Computed values

tsumoite (BiTe), (0001) biaxial strain, ε∥ = +2.4%, ε⊥ = 0; GFN1-xTB (tight binding); strain energy 14.83 meV atom⁻¹; average in-plane stress (σxx + σyy)/2 (tensile > 0) 2.892 GPa
AlB2P2As in I-4m2; GGA-PBE; lowest zone-center optical phonon frequency (negative if imaginary) 152.0 cm-1
C15 NbCr2 in Fd-3m; PBE+SOC; electronic density of states near the Fermi level (within about 0.2 eV) 1.090 states/eV per atom
Na4NBr in P-6m2; PBE0; theoretical energy gap 0.53 eV
ordered AlSb0.25As0.75 in P-43m; PET-OMat-S (machine-learned potential); enthalpy of formation -0.37 eV/atom
TiSn2SiO8 in P-1, using the TiSn2GeO8 cell parameters; HSE; theoretical smallest direct gap 3.581 eV
MnPd3B2C2 in P-6m2; SevenNet-l3i5 (machine-learned potential); lowest zone-center optical phonon frequency (negative if imaginary) -60.73 cm-1
Lu2S3 in R-3c, uniaxial [11-20] strain of -2%; GGA-PBEsol; a-axis lattice constant 6.679 Å; lattice parameter c 18.12 Å; mass per unit volume 6.443 g/cm³; average nearest-neighbor distance 2.617 Å; d_min(Lu–first shell) 2.615 Å; longest center-to-vertex distance in the Lu coordination polyhedron 2.706 Å [observed: unstrained Lu2S3 (Al2O3 type, R-3c): a = 6.73, c = 18.21 Å; unstrained Lu2S3 (rhombohedral, R-3c): density = 6.26 g/cm³ (298 K)]